{"compound": "La2O2Te", "space_group": "I4/mmm, #139", "method": "HSE06", "theoretical band gap [eV]": 2.79}
{"compound": "2H-SnS2", "space_group": "P-3m1, #164", "method": "DD-RSH-CAM", "theoretical band gap [eV]": 2.53, "experiment": "band gap 2.1 eV (berndtite)"}